Computed values

We ran r²SCAN with HSE06 band edges on Mn_Hf in baddeleyite-type HfO2 (remark: less sure for a partly filled d or f shell; the host's gap may be too narrow; this method missed its lab check) and found that its donor level (+1/0) above E_v is 0.60 eV, its donor level (+1/0) below E_c is 5.08 eV, its acceptor level (0/-1) above E_v is 2.32 eV, its acceptor level (0/-1) below E_c is 3.36 eV, its double acceptor level (-1/-2) above E_v is 3.00 eV and its double acceptor level (-1/-2) below E_c is 2.68 eV.